Computed values

BiNaSe2 (space group R3m) | PET-OMAD-S (machine-learned potential) | frequency of the lowest Γ-point optical mode (negative values denote imaginary frequencies) 75.20 1/cm
TaTl3S4 (space group I-43m) | PBEsol | theoretical energy gap 2.40 eV; vs observed: band gap 2.6 eV